Calculated properties

amorphous In-Ga-Zn-O (In:Ga:Zn = 2:1:3), Zn atom (bonded to 5 O; 3.53 Å from the defect) at an O vacancy (charge 0; the missing O was bonded to 1 In, 1 Ga and 2 Zn; nearest metals Zn at 1.7 Å, In at 1.7 Å, Ga at 2.0 Å, Zn at 2.4 Å and Zn at 3.5 Å) by LAK on r2SCAN geometries (remark: such values missed their lab check; a learned potential made the glass; it may ionize in a larger cell; includes a lasting rearrangement of the glass; the sign means little, as η is near 1) → QCC C_Q for Zn-67 -11.1 MHz
low-density amorphous InGaZnO4 (4.75 g/cm³), Zn atom (bonded to 4 O; 3.98 Å from the defect) at interstitial H (charge -1; as a hydroxyl; nearest metals Ga at 2.4 Å, Ga at 2.5 Å, Zn at 2.5 Å, Zn at 3.2 Å and In at 3.4 Å) by LAK on r2SCAN geometries (remark: such values missed their lab check; a learned potential made the glass; metals trap two of the electrons, and in HSE06 such forms are almost never as stable as charge +1; includes a lasting rearrangement of the glass) → QCC C_Q for Zn-67 21.7 MHz
amorphous In-Ga-Zn-O (In:Ga:Zn = 2:2:1), Zn atom (bonded to 4 O at 1.92 to 2.03 Å), quenched, defect-free, sample ID 8 by DFT (r2SCAN) (remark: such values missed their lab check; a learned potential made the glass) → QCC C_Q for Zn-67 15.9 MHz, quadrupole asymmetry parameter η 0.41
amorphous In-Zn-O with In:Zn = 1:1, Zn atom (neighbours O at 1.91, 1.93 and 2.04 Å; H at 1.70 Å; nearest metal Zn at 2.97 Å; 1.7 Å from the defect) at an O vacancy holding two H (charge +2; as one H on metal and a hydroxyl; the missing O was bonded to 3 In and 1 Zn; nearest metals Zn at 1.9 Å, In at 2.2 Å, In at 2.2 Å, In at 2.7 Å and Zn at 3.3 Å) by LAK on r2SCAN geometries (remark: such values missed their lab check; a learned potential made the glass; the structure isn't a minimum in HSE06) → QCC C_Q for Zn-67 18.8 MHz, quadrupole asymmetry parameter η 0.30
amorphous In-Ga-Zn-O (In:Ga:Zn = 5:1:6), Zn atom (bonded to 4 O; 3.18 Å from the defect) at interstitial H (charge -1; as a hydroxyl; nearest metals In at 2.5 Å, In at 2.6 Å, Zn at 2.6 Å, Zn at 2.7 Å and In at 2.9 Å) by LAK on r2SCAN geometries (remark: such values missed their lab check; a learned potential made the glass; it may ionize in a larger cell; metals trap two of the electrons, and in HSE06 such forms are almost never as stable as charge +1; includes a lasting rearrangement of the glass; the sign means little, as η is near 1) → QCC C_Q for Zn-67 -27.6 MHz
amorphous In-Ga-Zn oxide (In:Ga:Zn = 2:1:2), Zn atom (bonded to 4 O at 1.92 to 2.06 Å), defect-free, quenched sample 3 by LAK on r2SCAN geometries (remark: such values missed their lab check; a learned potential made the glass) → QCC C_Q for Zn-67 20.1 MHz
amorphous In-Ga-Zn oxide (In:Ga:Zn = 1:3:6), Zn atom (bonded to 4 O; 3.01 Å from the defect) at interstitial H (charge +1; as a hydroxyl; nearest metals Zn at 2.4 Å, Ga at 2.5 Å, Zn at 2.6 Å, Zn at 2.8 Å and Zn at 2.9 Å) by HSE06 on r2SCAN geometries (remark: such values missed their lab check; a learned potential made the glass) → QCC C_Q for Zn-67 13.8 MHz
amorphous In-Zn-O with In:Zn = 1:3, Zn atom (bonded to 4 O; 3.83 Å from the defect) at an O vacancy (charge 0; the missing O was bonded to 1 In and 3 Zn; nearest metals Zn at 1.6 Å, Zn at 1.8 Å, In at 1.9 Å, Zn at 3.1 Å and Zn at 3.2 Å) by DFT (r2SCAN) (remark: such values missed their lab check; a learned potential made the glass; it may ionize in a larger cell; the sign means little, as η is near 1) → QCC C_Q for Zn-67 26.4 MHz, quadrupole asymmetry parameter η 0.95
amorphous In-Ga-Zn-O (In:Ga:Zn = 3:1:2), Zn atom (bonded to 4 O and 1 H; to 4 O without the defect; 1.82 Å from the defect) at interstitial H (charge -1; as H on metal; nearest metals In at 1.8 Å, Zn at 1.8 Å, In at 2.8 Å, Zn at 2.8 Å and Zn at 3.0 Å) by HSE06 on r2SCAN geometries (remark: such values missed their lab check; a learned potential made the glass; usually not the lowest form at this charge; includes a lasting rearrangement of the glass) → QCC C_Q for Zn-67 -24.6 MHz
amorphous In-Ga-Zn-O (In:Ga:Zn = 1:1:2), Zn atom (bonded to 4 O; 2.57 Å from the defect) at interstitial H (charge +1; as a hydroxyl; nearest metals Zn at 2.5 Å, Zn at 2.6 Å, Zn at 2.6 Å, Zn at 2.9 Å and Zn at 3.0 Å) by LAK on r2SCAN geometries (remark: such values missed their lab check; a learned potential made the glass; includes a lasting rearrangement of the glass) → QCC C_Q for Zn-67 24.7 MHz
amorphous In-Ga-Zn-O (In:Ga:Zn = 4:2:3), Zn atom (bonded to 4 O at 1.91 to 2.04 Å), quenched, defect-free, sample ID 2 by LAK on r2SCAN geometries (remark: such values missed their lab check; a learned potential made the glass) → QCC C_Q for Zn-67 -19.3 MHz
amorphous In-Zn oxide (In:Zn = 1:5), Zn atom (bonded to 4 O at 1.90 to 2.11 Å), defect-free, quenched sample 1 by LAK on r2SCAN geometries (remark: such values missed their lab check; a learned potential made the glass) → QCC C_Q for Zn-67 -25.3 MHz
amorphous In-Ga-Zn-O (In:Ga:Zn = 2:1:1), Zn atom (bonded to 4 O and 1 H; to 5 O without the defect; 1.86 Å from the defect) at an O vacancy holding one H (charge +1; as H on metal; the missing O was bonded to 2 Ga and 1 Zn; nearest metals Ga at 1.8 Å, Zn at 1.9 Å, Ga at 2.6 Å, Ga at 2.7 Å and Ga at 3.7 Å) by DFT (r2SCAN) (remark: such values missed their lab check; a learned potential made the glass) → QCC C_Q for Zn-67 -37.8 MHz, quadrupole asymmetry parameter η 0.47
amorphous Ga-Zn-O with Ga:Zn = 1:5, Zn atom (bonded to 4 O; 2.81 Å from the defect) at an O vacancy (charge 0; the missing O was bonded to 4 Zn; nearest metals Zn at 1.5 Å, Zn at 1.7 Å, Zn at 2.0 Å, Zn at 2.1 Å and Zn at 2.8 Å) by DFT (r2SCAN) (remark: such values missed their lab check; a learned potential made the glass) → QCC C_Q for Zn-67 -16.4 MHz, quadrupole asymmetry parameter η 0.76
amorphous In-Ga-Zn-O (In:Ga:Zn = 1:1:4), Zn atom (bonded to 4 O at 1.93 to 2.07 Å), quenched, defect-free, sample ID 4 by DFT (r2SCAN) (remark: such values missed their lab check; a learned potential made the glass) → QCC C_Q for Zn-67 22.5 MHz, quadrupole asymmetry parameter η 0.28
amorphous In-Ga-Zn-O (In:Ga:Zn = 1:2:1), Zn atom (bonded to 4 O; 3.41 Å from the defect) at an O vacancy holding one H (charge +1; as H on metal; the missing O was bonded to 1 In, 2 Ga and 1 Zn; nearest metals Zn at 1.9 Å, In at 2.0 Å, Ga at 2.4 Å, Ga at 2.9 Å and Ga at 3.2 Å) by HSE06 on r2SCAN geometries (remark: such values missed their lab check; a learned potential made the glass; includes a lasting rearrangement of the glass; the sign means little, as η is near 1) → QCC C_Q for Zn-67 16.0 MHz
amorphous In-Ga-Zn oxide (In:Ga:Zn = 3:2:1), Zn atom (bonded to 5 O; 2.77 Å from the defect) at an O vacancy holding one H (charge -1; as H on metal; the missing O was bonded to 3 In and 1 Ga; nearest metals Ga at 1.6 Å, In at 1.7 Å, In at 2.3 Å, In at 2.5 Å and Ga at 3.7 Å) by HSE06 on r2SCAN geometries (remark: such values missed their lab check; a learned potential made the glass; it may ionize in a larger cell; metals trap two of the electrons, and in HSE06 such forms are almost never as stable as charge +1) → QCC C_Q for Zn-67 19.6 MHz